Simulation summary

BaSiH₄ (space group Pnma) was studied in G0W0 from r2SCAN (with r2SCAN's spin-orbit coupling added), where its theoretical minimum direct band gap (G0W0+SOC) equals 3.11 eV and its theoretical G0W0+SOC direct–fundamental gap difference equals 0.00 eV.
Li2MgAl2S5 (space group P21) was studied in G0W0 from r2SCAN, where its theoretical minimum direct band gap (G0W0+SOC) equals 5.93 eV and its theoretical G0W0+SOC direct–fundamental gap difference equals 0.00 eV.
Mg₂HgCdSe₄ (space group I-42m) was studied in G0W0 from r2SCAN (with r2SCAN's spin-orbit coupling added), where its theoretical minimum direct band gap (G0W0+SOC) equals 2.28 eV and its theoretical G0W0+SOC direct–fundamental gap difference equals 0.00 eV.
Within G0W0 from r2SCAN (with r2SCAN's spin-orbit coupling added), Sr₄MgSiTe₂Se (space group P6₃/mmc) is found to have a theoretical minimum direct band gap (G0W0+SOC) of 2.11 eV and a theoretical G0W0+SOC direct–fundamental gap difference of 0.70 eV.
Within G0W0 from r2SCAN (with r2SCAN's spin-orbit coupling added), Li₆AcSb₃ (space group R-3m) is found to have a theoretical minimum direct band gap (G0W0+SOC) of 1.26 eV and a theoretical G0W0+SOC direct–fundamental gap difference of 0.50 eV.
Within G0W0 from r2SCAN, orthorhombic V₂O₅ (space group Pmmn) is found to have a theoretical minimum direct band gap (G0W0+SOC) of 3.70 eV and a theoretical G0W0+SOC direct–fundamental gap difference of 0.32 eV.
Within G0W0 from r2SCAN (with r2SCAN's spin-orbit coupling added), Mg₄Zn₂As₂Te₃ (space group I-4m2) is found to have a theoretical minimum direct band gap (G0W0+SOC) of 1.26 eV and a theoretical G0W0+SOC direct–fundamental gap difference of 0.00 eV.
Within G0W0 from r2SCAN (with r2SCAN's spin-orbit coupling added), NbSb₃O₈ (space group Pc) is found to have a theoretical minimum direct band gap (G0W0+SOC) of 3.91 eV and a theoretical G0W0+SOC direct–fundamental gap difference of 0.27 eV.
Cd₃Sn₂TeI₄Br₄ (space group P-3m1) was studied in G0W0 from r2SCAN (with r2SCAN's spin-orbit coupling added), where its theoretical minimum direct band gap (G0W0+SOC) equals 1.28 eV.
Within G0W0 from r2SCAN (with r2SCAN's spin-orbit coupling added), CsAg₂VSe₃S (space group P1) is found to have a theoretical minimum direct band gap (G0W0+SOC) of 2.11 eV and a theoretical G0W0+SOC direct–fundamental gap difference of 0.19 eV.
MgSc₂HfTe₆ (space group Fdd2) was studied in G0W0 from r2SCAN (with r2SCAN's spin-orbit coupling added), where its theoretical minimum direct band gap (G0W0+SOC) equals 0.78 eV and its theoretical G0W0+SOC direct–fundamental gap difference equals 0.00 eV.
AgAlTeS (space group I2₁2₁2₁) was studied in G0W0 from r2SCAN (with r2SCAN's spin-orbit coupling added), where its theoretical minimum direct band gap (G0W0+SOC) equals 2.37 eV and its theoretical G0W0+SOC direct–fundamental gap difference equals 0.17 eV.
Within G0W0 from r2SCAN (with r2SCAN's spin-orbit coupling added), Li8TlBi2InO12 (space group P2) is found to have a theoretical minimum direct band gap (G0W0+SOC) of 2.18 eV and a theoretical G0W0+SOC direct–fundamental gap difference of 0.00 eV.
Y₂Se₃ (space group Immm) was studied in G0W0 from r2SCAN (with r2SCAN's spin-orbit coupling added), where its theoretical minimum direct band gap (G0W0+SOC) equals 3.07 eV and its theoretical G0W0+SOC direct–fundamental gap difference equals 0.55 eV.
CsWNSe₂ (space group Pbcm) was studied in G0W0 from r2SCAN (with r2SCAN's spin-orbit coupling added), where its theoretical minimum direct band gap (G0W0+SOC) equals 2.20 eV and its theoretical G0W0+SOC direct–fundamental gap difference equals 0.02 eV.
Within G0W0 from r2SCAN (with r2SCAN's spin-orbit coupling added), ScIn₂GaO₆ (space group R3) is found to have a theoretical minimum direct band gap (G0W0+SOC) of 4.46 eV and a theoretical G0W0+SOC direct–fundamental gap difference of 0.05 eV.